Calculated properties

Compound, Symmetry, System, Method, Result
Ta4NiIr7, C2/m, "biaxially strained by +2% in the (001) plane, cell otherwise fixed", PET-OMat-S (machine-learned potential), lowest zone-centre optic mode frequency (negative when imaginary) 36.23 cm-1
KTlS5, Cm, at the lattice parameters of RbTlS5, r2SCAN, lowest zone-centre optic mode frequency (negative when imaginary) 39.70 cm-1; mean electronic dielectric constant ε∞ 4.444; zero-frequency electronic refractive index (directional average) 2.108
YZnSbO, P4/nmm, -, MACE-MPA-0 (machine-learned potential), lowest zone-centre optic mode frequency (negative when imaginary) 41.50 cm-1
TaV2Mn, Immm, -, r2SCAN, lowest zone-centre optic mode frequency (negative when imaginary) 171.8 cm-1